First-principles data

Compound & Case & Functional & Remark & Quadrupolar coupling C_Q(²H) [MHz] & EFG tensor asymmetry \\
\hline
InGaZnO$_{4}$ (amorphous) & H atom (of a hydroxyl; nearest O at 0.978 and 1.81 Å; its O has Zn at 2.00 Å (which has 4 O), Zn at 2.03 Å (4 O), Zn at 2.04 Å (4 O)) at interstitial H (charge +1; as a hydroxyl; nearest metals Zn at 2.3 Å, Zn at 2.6 Å, Zn at 2.6 Å, Zn at 2.7 Å and Ga at 2.8 Å) & r2SCAN & such values missed their lab check, which had only other elements; a learned potential made the glass & 0.251 & 0.04 \\
amorphous 10:1:1 indium-gallium-zinc oxide & H atom (neighbours In at 1.85 Å (which has 5 O), In at 2.14 Å (4 O); nearest O at 2.56 and 2.78 Å) at an O vacancy holding one H (charge -1; as H on metal; the missing O was bonded to 3 In; nearest metals In at 2.1 Å, In at 2.1 Å, In at 3.1 Å, In at 3.6 Å and Ga at 3.7 Å) & LAK on r²SCAN geometries & such values missed their lab check, which had only other elements; a learned potential made the glass; it may ionize in a larger cell; metals trap two of the electrons, and in HSE06 such forms are almost never as stable as charge +1; includes a lasting rearrangement of the glass & 0.039 & 0.52 \\
amorphous In-Ga-Zn oxide (In:Ga:Zn = 2:2:1) & H atom (of a hydroxyl; nearest O at 0.989 and 1.82 Å; its O has Zn at 2.01 Å (which has 4 O), In at 2.25 Å (5 O), In at 2.27 Å (6 O)) at interstitial H (charge -1; as a hydroxyl; nearest metals Zn at 2.6 Å, In at 2.7 Å, In at 2.8 Å, In at 3.0 Å and Ga at 3.2 Å) & r2SCAN & such values missed their lab check, which had only other elements; a learned potential made the glass; metals trap two of the electrons, and in HSE06 such forms are almost never as stable as charge +1; includes a lasting rearrangement of the glass & 0.225 & 0.02 \\
amorphous 1:1:2 indium-gallium-zinc oxide & H atom (neighbours Zn at 1.67 Å (which has 3 O), Zn at 1.70 Å (4 O); nearest O at 2.74 and 2.75 Å) at an O vacancy holding one H (charge +1; as H on metal; the missing O was bonded to 1 In and 2 Zn; nearest metals Zn at 1.8 Å, Zn at 1.9 Å, In at 2.8 Å, Zn at 2.8 Å and Zn at 3.3 Å) & r2SCAN & such values missed their lab check, which had only other elements; a learned potential made the glass; the sign means little, as η is near 1 & -0.041 & 0.93 \\
Ga$_{2}$O$_{3}$ (amorphous) & H atom (of a hydroxyl; nearest O at 0.998 and 1.61 Å; its O has Ga at 1.89 Å (which has 4 O), Ga at 1.94 Å (5 O)) at an O vacancy holding two H (charge +2; as one H on metal and a hydroxyl; the missing O was bonded to 3 Ga; nearest metals Ga at 1.8 Å, Ga at 1.9 Å, Ga at 2.2 Å, Ga at 2.8 Å and Ga at 2.9 Å) & HSE06 on r²SCAN geometries & such values missed their lab check, which had only other elements; a learned potential made the glass & 0.196 & 0.04 \\